SevenNet-l3i5 (machine-learned potential) run on cubic ThNiPb (No. 216) finished: polycrystalline longitudinal sound velocity = 3.711 km/s, polycrystalline transverse sound velocity = 1.722 km/s, Θ_D (elastic) = 198.9 K